DFT results

formula, symmetry, theory, D_calc [g/cm³], E_compound − E_competing phases [meV per atom], crystal binding energy relative to isolated atoms [eV/atom], DOS at the Fermi level [per eV per atom]
uranium tungsten carbide (U2WC3), P6_3/mmc, DFT (r2SCAN), 14.80, 108, 7.19, 0.41